Computed values

Crystal & Space group & Method & Result \\
\hline
La3Zn4Ga2 & C2/m & r2SCAN meta-GGA & 4s-projected electron count per Ga site in the occupied bands 1.3; gallium 4s band centre (filled states only, Fermi level at zero) -6.07 eV; 4p-projected electron count per Ga site in the occupied bands 2.8; gallium 4p band centre (filled states only, Fermi level at zero) -1.60 eV \\
Sc2PTe & R-3m & r2SCAN meta-GGA & 3d-projected electron count per Sc site in the occupied bands 1.9; scandium 3d band centre (filled states only, Fermi level at zero) -2.95 eV; 3p-projected electron count per P site in the occupied bands 4.1; phosphorus 3p band centre (filled states only, Fermi level at zero) -3.53 eV; 5s-projected electron count per Te site in the occupied bands 1.7; tellurium 5s band centre (filled states only, Fermi level at zero) -12.24 eV \\
Y4GeSe2 & Cmcm & r2SCAN+rVV10 & 4p-projected electron count per Se site in the occupied bands 4.5; selenium 4p band centre (filled states only, Fermi level at zero) -5.04 eV \\
K₂CoCl₂F₂ & C2/m & r2SCAN+U & 2p-projected electron count per F site in the occupied bands 5.8; normalized first moment of the occupied F 2p projected density of states about the VBM -2.89 eV \\
BaAuInGa₂ & Imm2 & r2SCAN meta-GGA & 5p-projected electron count per Ba site in the occupied bands 5.9; barium 5p band centre (filled states only, Fermi level at zero) -13.56 eV; 5d-projected electron count per Au site in the occupied bands 9.6; gold 5d band centre (filled states only, Fermi level at zero) -4.87 eV; 5s-projected electron count per In site in the occupied bands 1.2; indium 5s band centre (filled states only, Fermi level at zero) -5.51 eV \\
wolframite-type gallium niobate & - & r2SCAN meta-GGA & 4s-projected electron count per Ga site in the occupied bands 0.5; normalized first moment of the occupied Ga 4s projected density of states about the VBM -5.83 eV; 4p-projected electron count per Ga site in the occupied bands 0.7; normalized first moment of the occupied Ga 4p projected density of states about the VBM -3.83 eV; 4d-projected electron count per Nb site in the occupied bands 2.5; normalized first moment of the occupied Nb 4d projected density of states about the VBM -3.52 eV \\
Na2Ca(SO4)2 & C2/c & r2SCAN meta-GGA & 3p-projected electron count per S site in the occupied bands 1.2; normalized first moment of the occupied S 3p projected density of states about the VBM -5.82 eV; 2p-projected electron count per O site in the occupied bands 5.0; normalized first moment of the occupied O 2p projected density of states about the VBM -2.53 eV \\
Ti₂Co₃Ge₂ & R3m & r2SCAN meta-GGA & 3d-projected electron count per Ti site in the occupied bands 2.9; titanium 3d band centre (filled states only, Fermi level at zero) -2.33 eV; 3d-projected electron count per Co site in the occupied bands 8.0; cobalt 3d band centre (filled states only, Fermi level at zero) -2.09 eV; 4s-projected electron count per Ge site in the occupied bands 1.4; germanium 4s band centre (filled states only, Fermi level at zero) -9.66 eV \\